{"formula": "Ni2Ge3O8(1 1 0) surface", "sg": "C2/m, monoclinic", "case": "d_slab = 4.9 Å", "xc": "GGA-PBEsol", "electron affinity (EA) [eV]": 5.7}
{"formula": "SnZnTe2", "case": "neutral Te vacancy (next to 3 Zn) in a sheet, 36-site supercell", "xc": "HSE", "remark": "doubtful", "electron affinity (EA) [eV]": 4.3}
{"formula": "Sr2ZnNBi", "sg": "P21/m", "case": "(010) surface, 4.2 Å film", "xc": "HISS", "electron affinity (EA) [eV]": 1.8}
{"formula": "BaGaAlTe4(1 0 0) surface", "sg": "P4/nbm, tetragonal", "case": "d_slab = 8.4 Å", "xc": "BEEF-vdW", "electron affinity (EA) [eV]": 4.1}
{"formula": "Al5PAsSb3(0 1 0) surface", "sg": "Imm2, orthorhombic", "case": "d_slab = 8.4 Å", "xc": "GGA-PBEsol", "electron affinity (EA) [eV]": 4.3}
{"formula": "Sr2Si(1 1 0) surface", "sg": "Pnma, orthorhombic", "case": "d_slab = 4.3 Å", "xc": "GGA-PBEsol", "electron affinity (EA) [eV]": 2.3}
{"formula": "KScRu2O6", "sg": "Imm2", "case": "(100) surface, 5.6 Å film", "xc": "GGA-PBEsol", "remark": "doubtful", "electron affinity (EA) [eV]": 3.7}
{"formula": "corundum-type In2S3(11-20) surface", "case": "d_slab = 13.1 Å", "xc": "optPBE-vdW", "electron affinity (EA) [eV]": 6.1}
{"formula": "Bi2Sb2Ga2Te9", "sg": "C2/m, monoclinic", "case": "2D sheet, 2 layers thick", "xc": "HISS", "remark": "doubtful: this k-mesh is coarse for a metal", "electron affinity (EA) [eV]": 4.7}
{"formula": "GaAl4N5(1 1 0) surface", "sg": "I4/m, tetragonal", "case": "d_slab = 18.3 Å", "xc": "GGA-PBEsol", "electron affinity (EA) [eV]": 2.7}
{"formula": "NaCN4H3O", "sg": "Pmma, orthorhombic", "case": "2D sheet, 2 layers thick", "xc": "HSE06+D3", "electron affinity (EA) [eV]": 1.4}
{"formula": "monoclinic Cu2SiS3", "sg": "Cc", "case": "(010) surface, 16.6 Å film", "xc": "HSE", "electron affinity (EA) [eV]": 4.4}
{"formula": "KTlO2(11-20) surface", "sg": "R-3m, rhombohedral", "case": "d_slab = 5.2 Å", "xc": "HISS", "electron affinity (EA) [eV]": 2.4}
{"formula": "NaRhS2(11-20) surface", "sg": "P-3m1, trigonal", "case": "d_slab = 7.2 Å", "xc": "mTASK", "electron affinity (EA) [eV]": 3.5}
{"formula": "CdHgTe2", "sg": "P21/c", "case": "sheet, 1 layer", "xc": "DFT-LDA", "electron affinity (EA) [eV]": 4.1}
{"formula": "RbBi2Br7(0 1 0) surface", "sg": "P-1, triclinic", "case": "d_slab = 9.1 Å", "xc": "GGA-PBEsol", "electron affinity (EA) [eV]": 4.0}
{"formula": "Ca2BiF", "sg": "P21/c", "case": "(001) surface, 3.4 Å film", "xc": "r²SCAN", "electron affinity (EA) [eV]": 2.4}
{"formula": "CaCu2S2(11-20) surface", "sg": "P-3m1, trigonal", "case": "d_slab = 3.8 Å", "xc": "DFT-LDA", "electron affinity (EA) [eV]": 3.1}
{"formula": "Ca4AuAgN2", "sg": "Amm2", "case": "(010) surface, 7.0 Å film", "xc": "r2SCAN+D3(BJ)-ATM", "electron affinity (EA) [eV]": 3.1}
{"formula": "AgS2", "sg": "Fmmm, orthorhombic", "case": "2D sheet, 1-layer-thick film", "xc": "MVS", "electron affinity (EA) [eV]": 5.3}
{"formula": "monoclinic Y2O3(0 0 1) surface", "case": "d_slab = 5.6 Å", "measured": "Y2O3 (Ia-3): electron affinity = 1.84 eV", "xc": "r2SCAN+rVV10", "electron affinity (EA) [eV]": 1.6}
{"formula": "YFeF6", "case": "substitutional Co impurity at the Fe site in a sheet, 25% Co doping", "xc": "HSE12", "electron affinity (EA) [eV]": 5.5}
{"formula": "KLiZnTe2", "sg": "C2/m", "case": "(100) surface, 6.0 Å film", "xc": "SCAN+rVV10", "electron affinity (EA) [eV]": 2.0}
{"formula": "Rb2NaRhCl6(10-10) surface", "sg": "P-3m1, trigonal", "case": "d_slab = 6.0 Å", "xc": "GGA-PBEsol", "electron affinity (EA) [eV]": 3.4}